Computed values

crystal & symmetry & system & theory & remark & result \\
\hline
Ba$_3$O$_8$P$_2$ & R$\bar{3}$m & Na atom occupying a Ba lattice site, Wyckoff 6c, x = 0, y = 0, z = 0.21, in the chemical potential limit that most favors the defect & r2SCAN with HSE06 band edges & - & formation energy with the Fermi level at midgap -1.07 eV \\
AuFO$_2$Sr$_2$ & R$\bar{3}$m & - & r2SCAN & - & magnitude of the Au quadrupole coupling constant 637 MHz; highest Au NQR frequency 319 MHz \\
AsAuI$_6$Na$_2$ & R3 & 197Au Mössbauer spectrum & r2SCAN+rVV10 & - & nuclear quadrupole splitting of Au 4.31 mm/s; electric field gradient V$_{zz}$ at Au 40.6 ×10²¹ V/m²; (V$_{xx}$ − V$_{yy}$)/V$_{zz}$ at the Au site 0.00 \\
AlGaSb$_2$ & P$\bar{4}$m2 & Sb-on-Ga antisite defect & HSE06 & further charges may be stable & zero-phonon line for hole capture in charge state 0 0.71 eV; Franck–Condon relaxation energy on hole trapping by the 0 charge state 0.11 eV; mean phonon energy of the q → q + 1 hole-capture transition with q = 0 23 meV; luminescence band maximum for radiative capture of a hole by the defect with charge 0 0.60 eV; photoluminescence linewidth at 300 K for recombination of a valence-band hole with the defect in charge state 0 0.18 eV \\
O$_9$Te$_2$V$_2$ & P2$_1$/c & Te self-interstitial, in the growth environment that most promotes this defect & r2SCAN with HSE06 band edges & - & E$_f$(q = +1, E$_F$ = E$_{VBM}$) 1.24 eV \\
AmK$_2$O$_3$ & C2/m & - & r2SCAN & - & cell volume per atom 17.1 Å³/atom \\
Au$_2$Na$_6$Pd & R$\bar{3}$m & - & r2SCAN & - & electric field gradient V$_{zz}$ at Au -21.4 ×10²¹ V/m²; (V$_{xx}$ − V$_{yy}$)/V$_{zz}$ at the Au site 0.00 \\
Fe$_3$GeNi$_{12}$ & P4/mmm & - & r2SCAN + SOC & - & magnetocrystalline anisotropy K -0.092 MJ/m³; anisotropy energy E$_{ani}$ -0.0072 meV per magnetic atom \\
AgO$_4$PZn & P2$_1$/c & calculated at 300 K & r2SCAN & - & phonon thermal conductivity 0.93 W/m-K; lattice thermal conductivity without isotope scattering 0.93 W/m-K; phonon thermal diffusivity D$_{ph}$ 0.44 mm²/s; heat-capacity-weighted anharmonic phonon linewidth as a percentage of frequency 4.6 \\
TlCu2TaS4 & Ama2 & - & GW (G₀W₀@r2SCAN) & - & calculated minimum direct band gap 3.02 eV; quasiparticle weight at the valence band maximum 0.71; QP renormalization factor Z$_{CBM}$ 0.77; calculated E$_g$^SOC 2.71 eV; calculated E$_g$^dir (with SOC) 2.72 eV \\
Ni$_2$Pt$_3$Sr & P6/mmm & - & r2SCAN & - & electric field gradient V$_{zz}$ at Pt -22.8 ×10²¹ V/m²; (V$_{xx}$ − V$_{yy}$)/V$_{zz}$ at the Pt site 0.31 \\
TeSeF & P-1 & - & r2SCAN+rVV10 & - & light transmittance τ$_v$ of a 10 nm layer 45 % \\